Computed values

Q: What does r2SCAN give for an N dangling bond (backed by two Si) near the interface of Si2N2O on Si(001) (3.2 Å into the amorphous Si2N2O from interface 2, total charge 0, reaction: N• + H2 → N-H + H) (remark: one path at one site in one model; only one step of a longer route, starting from an intermediate; only H's modes are counted; not checked against measurements)?
A: The zero-point energy contribution to the forward reaction barrier for hydrogen (¹H) is -0.106 eV, the ZPE correction to E$_a$,fwd with D in place of H is -0.075 eV, the ΔZPE‡_rev (H) is -0.049 eV, the ΔZPE‡_rev (D) is -0.035 eV, the reaction-energy shift from zero-point motion for ¹H is -0.057 eV and the ZPE(final state) − ZPE(initial state), D isotope is -0.040 eV.

Task: estimate the r2SCAN result for an O vacancy near an interface of the Al-doped HfO$_2$/SiO$_2$ bilayer on Si(001) (0.8 Å into the amorphous SiO2 from interface 2, the first interface of SiO2 with HfO2, total charge 0, reaction: Si-Si + a free H atom → Si• + H-Si, or a bridge of H) (remark: one path at one site in one model; may include a change elsewhere in the stack; the start is hardly a minimum; only H's modes are counted; not checked against measurements).
Answer: zero-point energy contribution to the forward reaction barrier for hydrogen (¹H) 0.003 eV, ZPE correction to E$_a$,fwd with D in place of H 0.002 eV, ΔZPE‡_rev (H) -0.188 eV, ΔZPE‡_rev (D) -0.133 eV, reaction-energy shift from zero-point motion for ¹H 0.191 eV and ZPE(final state) − ZPE(initial state), D isotope 0.135 eV

Task: estimate the r2SCAN result for V_O near the SiO$_2$/Al$_{0.25}$Ga$_{0.75}$N interface on the polar faces of Al$_{0.25}$Ga$_{0.75}$N (1.4 Å into the amorphous SiO2 from interface 1, the metal face, (0001), of Al0.25Ga0.75N against SiO2, total charge +1, reaction: H in the O vacancy → the vacancy + H on a nearby anion) (remark: one path at one site in one model; the products have a lower arrangement; only H's modes are counted; not checked against measurements).
Answer: zero-point energy contribution to the forward reaction barrier for hydrogen (¹H) -0.088 eV, ZPE correction to E$_a$,fwd with D in place of H -0.062 eV, ΔZPE‡_rev (H) -0.165 eV, ΔZPE‡_rev (D) -0.117 eV, reaction-energy shift from zero-point motion for ¹H 0.077 eV and ZPE(final state) − ZPE(initial state), D isotope 0.055 eV

Q: What does r2SCAN give for a Si dangling bond (backed by two Si and one Ge) near the interface of SiO2 on Si0.75Ge0.25(110) strained to Si (0.8 Å into the Si0.75Ge0.25 from interface 2, total charge 0, reaction: Si-H → bare Si + H in a nearby bond) (remark: one path at one site in one model; more than one step, with one saddle converged; the products have a lower arrangement; only H's modes are counted; the same calculation in HSE06 missed its lab check)?
A: The zero-point energy contribution to the forward reaction barrier for hydrogen (¹H) is -0.070 eV, the ZPE correction to E$_a$,fwd with D in place of H is -0.049 eV, the ΔZPE‡_rev (H) is -0.057 eV, the ΔZPE‡_rev (D) is -0.041 eV, the reaction-energy shift from zero-point motion for ¹H is -0.012 eV and the ZPE(final state) − ZPE(initial state), D isotope is -0.009 eV.

Task: estimate the r2SCAN result for a regular (non-defect) N atom near the Si$_4$O$_5$N$_2$-on-Si(001) interface (0.6 Å into the Si from interface 1, total charge +1, reaction: H in a bond of the channel → H on the interface's N) (remark: one path at one site in one model; the products have a lower arrangement; only H's modes are counted; not checked against measurements).
Answer: zero-point energy contribution to the forward reaction barrier for hydrogen (¹H) -0.070 eV, ZPE correction to E$_a$,fwd with D in place of H -0.049 eV, ΔZPE‡_rev (H) -0.193 eV, ΔZPE‡_rev (D) -0.136 eV, reaction-energy shift from zero-point motion for ¹H 0.123 eV and ZPE(final state) − ZPE(initial state), D isotope 0.087 eV

Task: estimate the r2SCAN result for a Ga dangling bond back-bonded to three As atoms near the Al$_2$O$_3$/In$_{0.5}$Ga$_{0.5}$As(110) interface (1.2 Å into the In0.5Ga0.5As from interface 1, the upper (110) face of In0.5Ga0.5As against Al2O3, total charge 0, reaction: Ga-H → bare Ga + H in a nearby bond) (remark: one path at one site in one model; the bonds that change differ from those named; an end point may not be fully relaxed; the path dips below its end; only H's modes are counted; not checked against measurements).
Answer: zero-point energy contribution to the forward reaction barrier for hydrogen (¹H) -0.054 eV, ZPE correction to E$_a$,fwd with D in place of H -0.038 eV, ΔZPE‡_rev (H) -0.057 eV, ΔZPE‡_rev (D) -0.041 eV, reaction-energy shift from zero-point motion for ¹H 0.003 eV and ZPE(final state) − ZPE(initial state), D isotope 0.002 eV

Q: What does r2SCAN give for a Ga dangling bond (backed by three N) near the interface of SiO2 on the polar faces of GaN (0.7 Å into the GaN from interface 1, the Ga face, (0001), of GaN against SiO2, total charge 0, reaction: Ga• + NH3 → Ga-NH2 + H) (remark: one path at one site in one model; the released atom ends up bonded, not free; only one step of a longer route, starting from an intermediate; only H's modes are counted, with one too many at the saddle; not checked against measurements)?
A: The zero-point energy contribution to the forward reaction barrier for hydrogen (¹H) is -0.191 eV, the ZPE correction to E$_a$,fwd with D in place of H is -0.135 eV, the ΔZPE‡_rev (H) is -0.057 eV, the ΔZPE‡_rev (D) is -0.040 eV, the reaction-energy shift from zero-point motion for ¹H is -0.134 eV and the ZPE(final state) − ZPE(initial state), D isotope is -0.095 eV.

Task: estimate the r2SCAN result for Si dangling-bond defect of the Si_2O≡Si type near the interface of Al$_2$O$_3$ on Si(001) (0.6 Å into the Si from interface 1, the upper (001) face of Si against Al2O3, total charge 0, reaction: Si• + H2S → Si-SH + H) (remark: one path at one site in one model; the bonds that change differ from those named; the released atom ends up bonded, not free; only one step of a longer route, starting from an intermediate; only H's modes are counted; not checked against measurements).
Answer: zero-point energy contribution to the forward reaction barrier for hydrogen (¹H) -0.154 eV, ZPE correction to E$_a$,fwd with D in place of H -0.109 eV, ΔZPE‡_rev (H) -0.075 eV, ΔZPE‡_rev (D) -0.053 eV, reaction-energy shift from zero-point motion for ¹H -0.079 eV and ZPE(final state) − ZPE(initial state), D isotope -0.056 eV